Simulation summary

crystal; system; functional; remark; result
pyridine adsorbed on bare Si0.5Ge0.5(100), with buckled dimers (p(2×2)); molecular adsorbate, areal density 0.82 nm⁻²; RPBE-D3//r2SCAN+rVV10; "the same calculation in r2SCAN+rVV10 missed its lab check; one random arrangement of the alloy"; adsorbate binding energy E_b (more negative = stronger binding) -1.52 eV
model SiOCH: methylated a-SiO2, 2.8 Si-CH3 nm⁻², 1.4 OH nm⁻²; AlCl3 adsorbed, cell footprint 1.45 nm²; r2SCAN+rVV10; "not checked against measurements; one patch of a glass that a learned potential made; the slab may have a lower form"; energy of molecular adsorption, with negative values meaning bound -1.45 eV
a-Si3N4 with 4.3 NH2/nm² and 4.3 NH/nm²; "C atom (in C2H4O; bonded to 3 H and C) of reacted MeCHO (inserted into a surface Si-N bond), at a coverage of 0.86/nm²"; HSE06 ΔSCF on r2SCAN+rVV10 geometries; "not checked against measurements; one small patch, and a learned potential made the glass; the surface is metastable, as it has a lower form; other products may be lower"; core-level C 1s binding-energy shift (relative to C bonded to 3 H and C in gaseous MeCHO) -2.26 eV
low-density non-crystalline InGaZnO4 (mass density 5.24 g/cm³); "Ga atom (bonded to 4 O; 3.15 Å from the defect) at an O vacancy (charge +2; the missing O was bonded to 1 In and 2 Zn; nearest metals Zn at 2.2 Å, In at 2.4 Å, Zn at 3.0 Å, Ga at 3.1 Å and Ga at 3.2 Å)"; LAK on r2SCAN geometries; "such values missed their lab check; a learned potential made the glass"; NQCC C_Q for Ga-71 -17.8 MHz
a 4-atom Au cluster on Ru(0001); lowest flat-lying form; r2SCAN+rVV10; the program warned about an electronic state; "minimum Au-Au interatomic distance in the cluster 2.74 Å; shortest distance to a surface Ru atom 2.67 Å; sum of the Bader charges of the cluster atoms -0.89 e; net Hirshfeld spin moment of the cluster 0.0 Bohr magnetons; energy to detach the cluster from the support with its shape held frozen (positive if bound) 9.54 eV"
clean W(110); reaction Et2S → C2H5S* + C2H5* (Et2S = diethyl sulfide), cell footprint 1.13 nm²; optB88-vdW//r2SCAN+rVV10; r2SCAN+rVV10 missed its lab check on barriers; "E_TS − E_IS, with the adsorbed state as initial state (IS) 0.86 eV; TS energy relative to separated reactants -1.24 eV"
anatase (TiO2); substitutional copper impurity at the titanium site, charge -2, spin 1/2, about C2v symmetry, nucleus: O with 2 Ti at 1.85 to 1.92 Å and 1 Cu at 1.98 Å, 1.98 Å from the atom with the most spin, mean of 2 alike; HSE06; -; "isotropic ¹⁷O HFCC -38.1 MHz; axial component of the ¹⁷O hyperfine tensor, (A∥ − A_iso)/2 -6.54 MHz; C_Q(¹⁷O) -1.73 MHz; electric field gradient asymmetry parameter 0.32; local spin population from Voronoi analysis 0.036 electrons; s-orbital spin population in the atom's PAW sphere 0.004 electrons"
reaction SiClCH3* → SiCH3* + Cl* on Si-terminated ZrSi2(021) (axes c < a < b); -; RPBE//rev-vdW-DF2; -; forward activation barrier from the adsorbed reactant 0.49 eV